DFT results

Compound	System	Functional	Remark	Result
isolated Tc⁰–Bi⁰ atom pair	lowest electronic state found, relative to the separate atoms	scalar-relativistic ωB97M-V	not checked against measurements	interaction energy (0.9 Å apart) 480.2 eV; interaction energy (1 Å apart) 307.2 eV; interaction energy (1.1 Å apart) 201.5 eV
amorphous mixed oxide of indium, gallium and zinc in the atomic proportions 1:3:6	Zn atom (neighbours O at 1.96, 2.03, 2.21 and 2.27 Å; H at 1.63 Å; nearest metal Ga at 3.06 Å; 1.63 Å from the defect) at interstitial H (charge -1; as H on metal; nearest metals Zn at 1.6 Å, Zn at 1.7 Å, Ga at 2.3 Å, Zn at 2.8 Å and In at 3.1 Å)	LAK ΔSCF on r²SCAN geometries	not checked against measurements; a learned potential made the glass; usually not the lowest form at this charge; without the cell's charged background, about 0.2 eV higher per unit of positive charge	core-level Zn 2p binding-energy shift (relative to its element's mean in the defect-free film) -0.06 eV
the reaction Mo((CH3)3CN)2(N(CH3)2)N* → Mo((CH3)3CN)2(N(CH3)2)* + N* on Mo/N-terminated β-Mo2N(001)	-	harmonic transition-state theory on r²SCAN+rVV10//rev-vdW-DF2	the same calculation in rev-vdW-DF2 missed its lab check on barriers; the program warned about an electronic state	log10 of the forward rate constant in s⁻¹ (200 °C) 2.0; log10 of the forward rate constant in s⁻¹ (300 °C) 3.9; log10 of the forward rate constant in s⁻¹ (400 °C) 5.3; log10 of the backward rate constant in s⁻¹ (300 °C, per site at unit coverages) 3.7
SiH4 adsorbed on H-terminated Si(111), with one H on each top Si atom	coverage 0.87 per nm², intact	r²SCAN+rVV10	-	deformation energy of the surface 0.00 eV; deformation energy of the adsorbate 0.00 eV; interaction energy of the deformed adsorbate and surface -0.12 eV; nonlocal dispersion term of the adsorption energy -0.10 eV; zero-point energy change on adsorption 0.03 eV; highest harmonic wavenumber of the adsorbate 2239 cm-1
free-standing (010) slab of monoclinic (P21/c) Hf0.5Zr0.5O2 with 6 cation layers	Hf and Zr in alternate planes, at -1.5% biaxial strain, bare	r²SCAN+rVV10	not checked against measurements	spacing between cation layers 1 and 2 (counted from the face with the higher vacuum level) 2.428 Å; spacing between cation layers 2 and 3 (counted from the face with the higher vacuum level) 2.687 Å; spacing between cation layers 3 and 4 (counted from the face with the higher vacuum level) 2.616 Å; spacing between cation layers 4 and 5 (counted from the face with the higher vacuum level) 2.683 Å; spacing between cation layers 5 and 6 (counted from the face with the higher vacuum level) 2.431 Å
wurtzite-type GaN with yttrium substituted on 33.3% of the cation sites	(0001) film at +2% biaxial strain, one quasi-random Ga32Y16N48 cell, uniform polarization reversal through the layered hexagonal structure	DFT (LDA)	not checked against measurements	switching barrier 241.9 meV per formula unit; energy of the reversed state relative to the start, with the dopants left in place -0.3 meV per formula unit
amorphous Al2O3 with a surface OH density of 7.2 nm⁻²	surface O atom (bonded to 2 Al, and to N of the adsorbate; 2.4 Å below the adsorbate-free surface's top heavy atom) beside intact adsorbed NH, coverage 0.90 per nm²	r²SCAN+rVV10	one small patch, and a learned potential made the glass; the surface is metastable, as it has a lower form; at best metastable, as a reacted form is lower; a bond of the surface opens	shortest bond length O-Al 1.82 Å; longest bond length O-Al 1.92 Å; bond length O-N (to the adsorbate) 1.50 Å
the reaction Al(CH3)3F* + MoF4* → Al(CH3)2F* + Mo(CH3)F4* on Mo(110)	-	harmonic transition-state theory on RPBE//rev-vdW-DF2	-	log10 of the forward rate constant in s⁻¹ (200 °C, per site at unit coverages) -3.2; log10 of the forward rate constant in s⁻¹ (300 °C, per site at unit coverages) -0.5; log10 of the forward rate constant in s⁻¹ (400 °C, per site at unit coverages) 1.4
process e⁻ + AlCl(NH2) → AlCl⁻ + NH2 (DEA, gas phase)	-	ωB97M-V//ωB97X-D3(BJ)	not checked against measurements	thermochemical threshold energy at 0 K 2.29 eV
N on O's site in amorphous In-Ga-Zn oxide (In:Ga:Zn = 1:3:2)	charge 0, with N bonded to Ga at 1.88 Å, In at 2.12 Å, In at 2.13 Å	DFT-r2SCAN	a learned potential made the glass	Bader charge of that N -1.12 e
reaction CH3COOH + Hf(OH)3(OHf(OH)3) → Hf(OH)3(OC(O)(CH3)) + Hf(OH)4 in aqueous solution	undissociated molecules at 1 mol/L in pure water, no explicit solvent	PBE0-D3(BJ)/SMD//B3LYP-D4	checked against only a few measurements	Gibbs energy of reaction at 25 °C 6.8 kJ/mol
hydroxylated monoclinic HfO2(-111), with 2.3 terminal OH and 2.3 bridging OH per nm²	C atom (bonded to 3 H and Al) of intact adsorbed AlMe2(OiPr), coverage 0.76 per nm²	r²SCAN ΔSCF on r²SCAN+rVV10 geometries	not checked against measurements	core-level C 1s binding-energy shift (relative to C bonded to 3 H and Al in gaseous AlMe2(OiPr)) -1.70 eV; initial-state part of the C 1s shift (relative to C bonded to 3 H and Al in gaseous AlMe2(OiPr)) -0.67 eV; final-state (screening) part of the C 1s shift (relative to C bonded to 3 H and Al in gaseous AlMe2(OiPr)) -1.03 eV